Computed values

Formula, System, Theory, Remark, Zn 2p3/2 chemical shift referenced to the substrate's own Zn 2p3/2 line [eV]
hydroxylated wurtzite ZnO(0001) with a bridging OH density of 5.6 × 10¹⁴ cm⁻², "surface Zn atom (bonded to 3 O, and to C of the adsorbate; 1.0 Å below the adsorbate-free surface's top heavy atom) beside reacted GaEt3 (split into C4H10Ga (on O) and C2H5 (on Zn)), 0.92 nm⁻² coverage", PBEsol ΔSCF on r2SCAN+rVV10 geometries, "its lab check passed, but had no case like this; the slab has an unscreened polarization field; the slab's own field lowers the top's lines by roughly 0.2 eV against the substrate's; other products may be lower", -0.12